First-principles data

According to r²SCAN+rVV10, InKO6Zr2 [P-1] has a magnetization M of 0.00 Bohr magnetons per atom.
According to DFT (r2SCAN), AcAl2O6Y [R32] has a magnetization M of 0.00 Bohr magnetons per atom.
At the DFT (r2SCAN) level, RuSb2Te [P-1] shows a magnetization M of 0.00 Bohr magnetons per atom.
At the DFT (r2SCAN) level, RhOF [Pmn21] shows a magnetization M of 0.00 Bohr magnetons per atom.